Simulation summary

intermetallic AlCu [#123], (110) face, 9.8 Å thick film
functional: PBEsol
workfunction: 4.55 eV